Calculated properties

Sr4Zn (space group Pm-3m); LDA; lowest optical phonon at the zone centre (negative if imaginary): 37.55 cm⁻¹
L12 TiIr3 (space group Pm-3m), -1% biaxial strain in the (111) plane; GGA-PBEsol; lowest optical phonon at the zone centre (negative if imaginary): 137.1 cm⁻¹
TiAl3-type InPd3 (space group I4/mmm, #139), ε = +2.25% along [110], all other strain components zero; r²SCAN; lowest optical phonon at the zone centre (negative if imaginary): 124.2 cm⁻¹
Ba2VO4 (space group I4/mmm); HSE06; lowest optical phonon at the zone centre (negative if imaginary): -103.5 cm⁻¹
Mg2PtAg (space group P4/mmm); GGA-PBEsol; lowest optical phonon at the zone centre (negative if imaginary): 36.99 cm⁻¹
Ga2In4As3Sb3 (space group P3m1, #156), uniaxial [1-100] strain of -0.5%; PET-OMat-S (machine-learned potential); lowest optical phonon at the zone centre (negative if imaginary): 23.61 cm⁻¹
AlIn6P7 (space group R3m, #160); r²SCAN; lowest optical phonon at the zone centre (negative if imaginary): 32.55 cm⁻¹; mean lattice thermal conductivity at 300 K: 34.65 W/(m K); lattice thermal conductivity across the c axis at 300 K: 38.79 W/(m K); lattice thermal conductivity along the c axis at 300 K: 26.37 W/(m K); mean lattice thermal conductivity at 300 K with a single isotope of each element: 34.84 W/(m K)
Sc2S (space group P4/nmm), +1.5% biaxial strain in the (100) plane; PET-OMat-S (machine-learned potential); lowest optical phonon at the zone centre (negative if imaginary): 87.36 cm⁻¹